First-principles data

Within DFT-PBEsol, hexagonal zirconium tantalum niobium nitride (Zr2TaNbN4) (P-6m2) (+1.5% biaxial strain in the (11-20) plane, other dimensions held) is found to have an average DOS within approximately ±0.2 eV of the Fermi level of 0.370 states/eV per atom, a ΔE vs. the undeformed cell of 10.90 meV atom⁻¹ and a mean in-plane stress (negative in compression) of 10.24 GPa.